Computed values

Sn-vacancy defect in suspended monolayer SnSe with the puckered, black-phosphorus-like structure | HSE06 hybrid DFT (remark: such values missed their lab check) | transition level above valence band (0/-2): 0.65 eV | transition level below conduction band (0/-2): 0.95 eV | transition level relative to the vacuum level (0/-2): -4.12 eV
an adatom of As on free-standing monolayer arsenene (buckled honeycomb) | rev-vdW-DF2 (remark: depends on the cell's size; such values missed their lab check) | transition level above valence band (+1/0): -0.31 eV | transition level below conduction band (+1/0): 1.88 eV | transition level relative to the vacuum level (+1/0): -5.80 eV | transition level above valence band (0/-1): 1.18 eV | transition level below conduction band (0/-1): 0.39 eV | transition level relative to the vacuum level (0/-1): -4.31 eV